[RPBE//rev-vdW-DF2] the reaction Ru(acac)2(CO)2* → Ru(CH3C(O)CHC(CH2)O)(acac)(CO)2* + H* on Ru(10-15) precovered with 5.9 NH per nm², 1.69 nm² cell, acac: acetylacetonate (remark: the search may have missed a lower arrangement of the layer): energy of the transition state relative to the gas-phase reactant = 1.55 eV
[optB88-vdW//rev-vdW-DF2] reaction HI* → H* + I* on Mo(110) precovered with 2.3 acac per nm², 1.75 nm² cell, acac: acetylacetonate (remark: the same calculation in rev-vdW-DF2 missed its lab check on clean surfaces' barriers; the layer has a lower arrangement that the search missed; any barrier to entering the layer is left out; the saddle is mainly another motion than the bond's breaking): energy of the transition state relative to the gas-phase reactant = 0.07 eV
[r2SCAN+rVV10//rev-vdW-DF2] decomposition of MoCl4* to MoCl3* + Cl* over silicon-terminated tetragonal MoSi2(112) with preadsorbed iodine (5.6 atoms/nm²), cell cross-section 1.24 nm^2 (remark: the same calculation in rev-vdW-DF2 missed its lab check on clean surfaces' barriers; the barrier may be too high, as the path starts above the reactants' lowest state; the saddle has no imaginary mode on a rigid slab; the surface itself rearranges; the layer rearranges into a higher form than its reference, and a lower one may exist; the search may have missed a lower arrangement of the layer): energy of the transition state relative to the gas-phase reactant = 0.14 eV, energy of the transition state less that on the clean surface, both relative to the gas = 2.83 eV
[optB88-vdW//rev-vdW-DF2] CH3CHCH2* dissociation to CH2CHCH2* + H* on CO/Ir(211) with 7.3 CO species/nm², cell cross-section 1.09 nm^2 (remark: the same calculation in rev-vdW-DF2 missed its lab check on clean surfaces' barriers; the layer has a lower arrangement that the search missed; the barrier may be too high, as the path starts above the reactants' lowest state; the layer rearranges into a higher form than its reference, and a lower one may exist; any barrier to entering the layer is left out): energy of the transition state relative to the gas-phase reactant = -0.98 eV
[rev-vdW-DF2] the reaction Rh(acac)(cod)* → Rh(CH3C(O)CHC(CH2)O)(cod)* + H* on Rh(211) precovered with 7.9 O per nm², 1.78 nm² cell, acac: acetylacetonate, cod: 1,5-cyclooctadiene (remark: this method missed its lab check on clean surfaces' barriers): energy of the transition state relative to the gas-phase reactant = -0.25 eV